1. V2WSi6 (C222): DFT (r2SCAN) E_f -0.40 eV per atom
2. Hf3TiRh2 (P4mm): PET-OMAD-S (machine-learned potential) E_f -0.59 eV per atom
3. AsCa₂Pd₃ (R-3m, rhombohedral): SevenNet-l3i5 (machine-learned potential) E_f -0.82 eV per atom
4. Zn3GaAl (P63mc): SG4 E_f 0.02 eV per atom
5. InIrMn₂ (F-43m, cubic): DFT-PBEsol (remark: not the ground state) E_f 0.15 eV per atom
6. tetragonal Heusler FeRh₂Sn: DFT (r2SCAN) (remark: not the ground state) E_f -0.32 eV per atom
7. CaCl₆Na₂Pb (R3, rhombohedral): PET-OMat-S (machine-learned potential) E_f -1.96 eV per atom
8. Cl₄Na₂Yb (I4/mmm, tetragonal): DFT-PBEsol E_f -1.91 eV per atom
9. Ge₂Re₃Sn (P6/mmm, hexagonal): rSCAN (remark: doubtful: it includes the strain energy of another functional's geometry) E_f 0.39 eV per atom
10. AlBr₅ClRb (P1, triclinic): DFT (r2SCAN) E_f -1.39 eV per atom
11. Tl2MgF4 (I4/mmm): hybrid DFT (HSE06) E_f -2.61 eV per atom
12. B₃N₂P (P3m1, trigonal): SCAN (remark: doubtful: it includes the strain energy of another functional's geometry) E_f -0.58 eV per atom
13. Ir₇Os (Fm-3m, cubic): DFT (r2SCAN) E_f 0.02 eV per atom
14. Ga₅Ti₃ (Pmmm, orthorhombic): DFT (r2SCAN) E_f -0.49 eV per atom
15. Cd₃SeTe₄Zn₂ (R3m, rhombohedral): PET-OMat-S (machine-learned potential) E_f -0.48 eV per atom
16. Be₄KLi₂NaP₄ (C2/m, monoclinic): vdW-DF2 E_f -0.63 eV per atom